First-principles data

With HSE06, we obtain for C8H22CeCl3O3 [P-1] a calculated energy gap of 4.65 eV.
With r2SCAN, we obtain for YAgIn2 [I4/mmm, tetragonal] a calculated energy gap of 0.00 eV.
With HSE06, we obtain for AgCrO2F2 [P2_1/m, monoclinic] a calculated energy gap of 1.78 eV.
With HSE06, we obtain for BaSrPb2Br8 [Pmmm, orthorhombic] a calculated energy gap of 3.53 eV.
Calculations on CsRb2YF6 [C2/m, monoclinic] with r2SCAN yield a calculated energy gap of 6.75 eV.
Calculations on K2Th2PuTe6 [C2/m, monoclinic] with HSE06 yield a calculated energy gap of 0.42 eV.
With r2SCAN, we obtain for ZrMnIr2 [P4/mmm] a calculated energy gap of 0.00 eV.
Calculations on MgHfN2 [R-3m, rhombohedral] with GW (G0W0@r2SCAN) yield a calculated energy gap of 2.36 eV.